First-principles data

Q: What does GGA-PBEsol give for the (101) surface plane of intermetallic Ti4Rh5Al in P4/mmm (8.6-Å-thick slab)?
A: The electron work function is 3.90 eV.

Task: estimate the HSE06 result for the (100) surface plane of intermetallic TaNbIn in I4mm (3.5-Å-thick slab).
Answer: electron work function 3.48 eV

Q: What does LDA give for the (100) surface plane of intermetallic Ca3Cu2Al7 in C2/m (9.0-Å-thick slab)?
A: The electron work function is 3.63 eV.

Task: estimate the GGA-PBEsol result for the (11-20) surface plane of BaLaZn2Si2 (barium lanthanum zinc silicide) in P-3m1 (6.4-Å-thick slab).
Answer: electron work function 3.45 eV

Task: estimate the HSE06 result for the (101) surface plane of intermetallic La2Ni2Ag in P4/mbm (8.5-Å-thick slab).
Answer: electron work function 2.57 eV

Q: What does r²SCAN give for the (110) surface plane of intermetallic Ag4CuZn5 in P4/mmm (8.3-Å-thick slab)?
A: The electron work function is 4.47 eV.

Q: What does HSE12 give for the (100) surface of CaRhSb2 in P4/nmm (10.8 Å film) (remark: doubtful)?
A: The electron work function is 4.14 eV.

Q: What does BEEF-vdW give for the (100) surface plane of intermetallic LaGaAl3 in I4mm (6.4-Å-thick slab)?
A: The electron work function is 4.16 eV.

Task: estimate the GGA-PBEsol result for the (010) surface plane of WTi2VC4 (tungsten titanium vanadium carbide) in C2/m (6.0-Å-thick slab).
Answer: electron work function 4.22 eV

When Ta (Im-3m) is measured, the work function is 4.2 eV (thermionic cathode).
Task: estimate the vdW-DF2 result for the (311) surface plane of bcc tantalum (6.4-Å-thick slab).
Answer: electron work function 4.27 eV

Task: estimate the GGA-PBEsol result for technetium incorporated on the manganese sublattice (Tc_Mn) in a sheet of Mn2CoO6 (manganese cobalt oxide) (substituted fraction x = 1/8).
Answer: electron work function 7.21 eV

Q: What does HSE06 give for the (001) surface of Ba2TaO4 in I4/mmm (13.3 Å film) (remark: doubtful)?
A: The electron work function is 2.64 eV.

Task: estimate the r2SCAN+D3(BJ) result for the (001) surface plane of intermetallic SrCaAg in C2/m (14.5-Å-thick slab).
Answer: electron work function 2.71 eV

Q: What does HSE06 give for the (100) surface plane of intermetallic Pt2CuAl in I4/mmm (9.9-Å-thick slab)?
A: The electron work function is 4.83 eV.

Task: estimate the rMS-RPBEl result for the (100) surface plane of ZrTiN (zirconium titanium nitride) in Pmmn (9.5-Å-thick slab).
Answer: electron work function 2.66 eV

Task: estimate the r²SCAN result for the (101) surface plane of Ba2Sr4Bi3O2 (barium strontium bismuth oxide) in I4/mmm (9.9-Å-thick slab).
Answer: electron work function 2.81 eV

Task: estimate the LDA result for the (010) surface plane of intermetallic ZrCuGa in Pnma (4.1-Å-thick slab).
Answer: electron work function 4.64 eV

Task: estimate the GGA-PBEsol result for the (11-20) surface plane of CsMoO6Te in P312 (5.4-Å-thick slab).
Answer: electron work function 5.12 eV

Task: estimate the r2SCAN+SOC result for the (001) surface of BaPt4B4 in I4/m (5.3 Å film).
Answer: electron work function 4.08 eV

Q: What does GGA-PBEsol give for the (100) surface plane of intermetallic Fe4Co3Pd in I4/mmm (3.8-Å-thick slab)?
A: The electron work function is 4.71 eV.

Q: What does HSE06 give for the (001) surface of Fe3Si4 in C2/m (8.9 Å film) (remark: doubtful)?
A: The electron work function is 4.29 eV.

Q: What does GGA-PBEsol give for the (10-10) surface plane of intermetallic HfZr2 in P6/mmm (12.9-Å-thick slab)?
A: The electron work function is 3.37 eV.

Task: estimate the rVV10 result for a two-dimensional crystal of V2Te3 (vanadium telluride) in C2/m (1 monolayer).
Answer: electron work function 4.74 eV

Task: estimate the r²SCAN result for a (110) film of IrRh4 (about 8 Å thick ({210} on the underlying cubic axes), with Pt for the outermost Rh).
Answer: electron work function 5.10 eV